optB88-vdW//rev-vdW-DF2 run on adsorbed C2 on Ru(101̄1) (remark: the same calculation in rev-vdW-DF2 missed its lab check) finished: E_form using CH₄ gas and H₂ gas as references = 2.73 eV
LAK on r2SCAN geometries run on InGaZnO₄ (amorphous, quench rate = 270 K/ps), Ga atom (with a share of the trapped electrons; neighbours O at 1.87, 1.89 and 1.96 Å; nearest metal In at 2.71 Å; 1.67 Å from the defect) at an O vacancy (charge 0; the missing O was bonded to 1 In and 2 Ga; nearest metals Ga at 1.7 Å, In at 2.0 Å, Ga at 2.1 Å, Ga at 3.0 Å and Zn at 3.3 Å) (remark: such values missed their lab check; a learned potential made the glass) finished: ⁷¹Ga quadrupolar coupling constant C_Q = 19.2 MHz, quadrupolar asymmetry = 0.63
B2GP-PLYP-D3(BJ)//ωB97X-D3(BJ) run on gas-phase dissociative electron attachment e⁻ + RhMeF2 → RhMeF⁻ + F (remark: not checked against measurements) finished: thermochemical onset at 0 K = 1.89 eV
HSE06 run on hydrogen interstitial (H_i) in a-In-Ga-Zn-O with In:Ga:Zn = 4:2:3, N = 168 atoms, sample 5 (remark: a learned potential made the glass; not checked against measurements; the RPA puts such levels lower in energy) finished: thermodynamic transition level (+1/-1) below E_C (most favorable site per charge state, only hydride configurations at q = -1) = -1.13 eV
r2SCAN+rVV10 run on bare RuAl(110) following nitrogen adsorption, 16.0 × 10¹⁴ cm⁻² N added, cell area 1.00 nm² (remark: a rebuilt layer, which a real surface needn't reach; from a provisional projection; r2SCAN+rVV10's magnetism here may be an artefact) finished: mean ICOHP in the starting surface of the ruthenium–aluminum back bonds that remain intact, surface Ru subsequently bonded to 2 added N = -1.76 eV, avg. ICOHP (Ru–Al back bonds, intact), after modification, surface Ru bound to 2 added N = -1.34 eV
rev-vdW-DF2 run on rhombohedral-stacked MoS₂ bilayer in the AbA BcB configuration, site letters run upward, anions uppercase, external field D/ε0 measured along the upward normal, nuclei fixed, step = V_above − V_below in vacuum once the external field's own potential is taken out (remark: not checked against measurements) finished: electrostatic potential step Δφ at 2 V/nm = 2023.0 mV
HSE06 ΔSCF on r2SCAN+rVV10 geometries run on clean (1̄11) face of ZrO₂ in the monoclinic phase, Cl atom (in Cl3Hf; bonded to Hf) of the adsorbed product of the step HfCl4 → HfCl3* + Cl*, surface coverage 0.75 nm⁻² (remark: its lab check passed, but had no case like this; the product may have lower forms) finished: binding energy E_b of the chlorine 2p3/2 level with respect to the vacuum level of the surface without adsorbates (calibrated to one measured line) = 204.47 eV
ωB97M-V//ωB97X-D3(BJ) run on gaseous PH(NHtBu), name: (tert-butylamido)hydridophosphorus (remark: not checked against measurements) finished: adiabatic electron affinity (EA_a) = 0.71 eV